Calculated properties

When a sheet of VAsBr (+3% biaxial strain in its plane) is calculated with PBE (remark: doubtful), the workfunction is 4.10 eV.